First-principles data

InS [P63/mmc], carriers: holes / PBEsol, with HSE06's band energies / hole mobility from full matrix elements, along the best axis 77 cm²/(V s) / hole mobility in the basal plane, where the crystal is tetragonal, trigonal or hexagonal 13 cm²/(V s) / hole mobility along c, where the crystal is tetragonal, trigonal or hexagonal 77 cm²/(V s) / weighted hole mobility, the mobility times the density-of-states mass to the power 3/2 47 cm²/(V s) / momentum relaxation time of holes 12 fs / size of the Seebeck coefficient with 10¹⁸ holes per cm³, by that model 470 μV/K
Eu3Si6O9N4 [P3, #143] / r2SCAN (remark: the magnetic order is undecided) / largest atomic moment 6.81 μB / magnetisation 0.86 T / lead of parallel spins over the best other order 0.0 meV per magnetic atom
AuAsS [Pca21] / AMSET without the carriers' screening of phonons (r2SCAN's bands fitted to HSE06's, with spin-orbit coupling) / share of polar phonons in the pure crystal's scattering of electrons at 600 K 89 % / ratio of the best axis's peak power factor with electrons at 600 K by AMSET to the worst axis's at that doping 4.9 / peak power factor with electrons at 600 K by AMSET along the best axis 48.8 μW/(cm K²) / conductivity with 10¹⁹ electrons per cm³ at 600 K by AMSET 136 S/cm / mobility with 10¹⁹ electrons per cm³ at 600 K by AMSET 85 cm²/(V s)
Cu2BeSnS4 [I-4], temperature: 300 / derived from AMSET without the carriers' screening of phonons (r2SCAN's bands fitted to HSE06's, with spin-orbit coupling), and from the phonons' Boltzmann equation (r2SCAN) / peak figure of merit with holes at 600 K for the lattice scaled from 300 K 0.415
NiNb3Si3 [C2/m, #12] / r2SCAN / ratio of the second-greatest to the greatest of the three principal plasma energies 0.94 / share of sunlight that a flat surface absorbs 45 % / transmittance of daylight through a film 10 nm thick 24 % / plasmonic quality −ε1/ε2 at 555 nm 0.00 / reflectance at 555 nm 50 % / contrast of the reflectance between polarisations at 555 nm 6 points
Zn3Rh4Sb [I4/mmm, #139] / r2SCAN / net moment 0.0 μB per atom
WC-type MoC / phonons alone in PBEsol, at 300 K / mean free path of electrons at 300 K 23.3 nm
CuRhBa2 [P6_3/mmc, #194] / r2SCAN / phonon-limited resistivity at 300 K along the best direction in r2SCAN, with any correction for spin-orbit coupling 17.58 μΩ cm
Zr7CeO16 [P-4m2, #115] / r2SCAN / calculated band gap 2.6 eV
TaNb2B2 [P4/mbm], (001) surface / r2SCAN / surface energy 3.6 J/m²
Cu2Y3 [Cmmm, #65] / r2SCAN+rVV10 / calculated band gap 0.0 eV
Ga9Pt2Lu3 [Immm, #71] / r2SCAN / shear modulus 57 GPa / Young's modulus 144 GPa
Zr3Lu4O12 (111) surface [P-1, #2] / r2SCAN / ionization potential 6.3 eV
Sc5CuS8 (210) surface [F-43m, #216] / r2SCAN / surface energy 0.7 J/m²
InSbS3 [Cmc2_1, #36] / r2SCAN with the gap of HSE06, with independent particles / highest principal long-wave refractive index 3.29 / energy of the single oscillator that stands for its dispersion 3.9 eV
CaNiC2O6 [R-3, #148] / Boltzmann equation in r2SCAN+U / share of the lattice thermal conductivity that is tunnelling between modes at 300 K by the Boltzmann equation in r2SCAN+U 5.10 % / mean width of the phonons, as a share of their frequency, at 300 K by the Boltzmann equation in r2SCAN+U 1.72 %
Al3GaAs4 [P-43m, #215] / Boltzmann equation in the hybrid HSE06 / share of the lattice thermal conductivity that is tunnelling between modes at 300 K by the Boltzmann equation in HSE06 0.55 % / ratio of the best direction's lattice thermal conductivity to the worst's at 300 K by the Boltzmann equation in HSE06 1.00 / lattice thermal conductivity in its worst direction at 300 K by the Boltzmann equation in HSE06 48.89 W/(m K) / mean width of the phonons, as a share of their frequency, at 300 K by the Boltzmann equation in HSE06 0.29 % / mean lattice thermal conductivity at 300 K by the Boltzmann equation in HSE06 48.89 W/(m K) / mean lattice thermal conductivity in HSE06 at 300 K in grains of 20 nm 6.21 W/(m K)
V2Ca2O7 [P-1, #2] / HSE06 / lattice thermal conductivity along a at 300 K by the Boltzmann equation in HSE06 3.03 W/(m K) / lattice thermal conductivity along b at 300 K by the Boltzmann equation in HSE06 2.49 W/(m K) / lattice thermal conductivity along c at 300 K by the Boltzmann equation in HSE06 2.24 W/(m K) / free path beyond which half of the heat is carried at 300 K by the Boltzmann equation in HSE06 12.9 nm / mean lattice thermal conductivity with one isotope of each element at 300 K by the Boltzmann equation in HSE06 2.65 W/(m K) / share of the heat-carrying phonons' scattering that is by four-phonon collisions at 300 K by the Boltzmann equation in HSE06 9.2 %
V3Ta2Si [P6_3/mmc, #194] / G₀W₀@r2SCAN / lifetime of electrons at 2 eV by G0W0 7.6 fs / inelastic mean free path of electrons at 2 eV by G0W0 1.7 nm / inelastic mean free path of electrons at 5 eV by G0W0 0.4 nm / lifetime of holes at 2 eV by G0W0 3.0 fs / inelastic mean free path of holes at 2 eV by G0W0 0.58 nm
Sn4Pd2Ni [R-3m, #166] / r2SCAN / product of λ and the phonons' mean square energy 58 meV² / logarithmic mean energy of the phonons that couple in r2SCAN 10.7 meV
Pd2Co (015) surface [Immm, #71] / r2SCAN / surface energy 1.7 J/m²
Ga2BaAs2 [P2/m, #10] / r2SCAN / energy of formation -0.8 eV per atom
NOBr [Pnma, #62] / HSE06 / calculated band gap 2.4 eV
VMg4O5 [I4/m, #87] / r2SCAN+U / free path beyond which half of the heat is carried at 300 K by the Boltzmann equation in r2SCAN+U 71.1 nm / share of the heat-carrying phonons' scattering that is by four-phonon collisions at 300 K by the Boltzmann equation in r2SCAN+U 6.2 % / rise in the lattice thermal conductivity in r2SCAN+U at 300 K with one isotope of each element 5.2 %
MnBa2O3 [C2/c, #15] / r2SCAN+U / free path beyond which half of the heat is carried at 300 K by the Boltzmann equation in r2SCAN+U 29.7 nm / share of the heat-carrying phonons' scattering that is by four-phonon collisions at 300 K by the Boltzmann equation in r2SCAN+U 7.2 %
GaPtSc [Pnma, #62] / r2SCAN / volume 17 Å³ per atom
WZr3N6 [Cmc2_1, #36] / r2SCAN / lattice thermal conductivity in its best direction at 300 K by the Boltzmann equation in r2SCAN 7.74 W/(m K)
LaAsP4 [P21/m] / HSE06 / calculated band gap 0.6 eV
3R β-CuSCN / HSE06 / calculated band gap 3.3 eV [experiment: optical gap = 3.6 eV (β, p-type, absorption edge at 345 nm, diffuse reflectance)]
As2Te2Se [R-3m, #166], temperature: 300 / HSE06+D3 / lattice thermal conductivity in its best direction at 300 K by the Boltzmann equation in HSE06 2.25 W/(m K) / mean lattice thermal conductivity with one isotope of each element at 300 K by the Boltzmann equation in HSE06 1.77 W/(m K) / share of the heat-carrying phonons' scattering that is by four-phonon collisions at 300 K by the Boltzmann equation in HSE06 11.1 % / free path beyond which half of the heat is carried at 300 K by the Boltzmann equation in HSE06 9.9 nm / lattice thermal conductivity along a at 300 K by the Boltzmann equation in HSE06 2.25 W/(m K) / lattice thermal conductivity along b at 300 K by the Boltzmann equation in HSE06 2.25 W/(m K)
Mg2Si2AsP3 [C2], temperature: 300, mass of: Mg, mass: 112.4 / Boltzmann equation in r2SCAN, with Mg's mass set to 112.4 / share of the lattice thermal conductivity that is tunnelling between modes at 300 K by the Boltzmann equation in r2SCAN, with one element's mass changed 0.54 % / share of the heat-carrying phonons' scattering that is by four-phonon collisions at 300 K by the Boltzmann equation in r2SCAN, with one element's mass changed 6.9 % / free path beyond which half of the heat is carried at 300 K by the Boltzmann equation in r2SCAN, with one element's mass changed 326.5 nm / lattice thermal conductivity along a at 300 K by the Boltzmann equation in r2SCAN, with one element's mass changed 11.57 W/(m K) / lattice thermal conductivity along b at 300 K by the Boltzmann equation in r2SCAN, with one element's mass changed 11.86 W/(m K) / lattice thermal conductivity along c at 300 K by the Boltzmann equation in r2SCAN, with one element's mass changed 12.36 W/(m K)
AlGaP2 [P-4m2, #115] / r2SCAN+rVV10 / lattice thermal conductivity along a at 300 K by the Boltzmann equation in r2SCAN 58.17 W/(m K) / lattice thermal conductivity along b at 300 K by the Boltzmann equation in r2SCAN 58.17 W/(m K) / lattice thermal conductivity along c at 300 K by the Boltzmann equation in r2SCAN 44.71 W/(m K) / free path beyond which half of the heat is carried at 300 K by the Boltzmann equation in r2SCAN 437.2 nm / mean lattice thermal conductivity with one isotope of each element at 300 K by the Boltzmann equation in r2SCAN 55.18 W/(m K) / share of the heat-carrying phonons' scattering that is by four-phonon collisions at 300 K by the Boltzmann equation in r2SCAN 6.0 %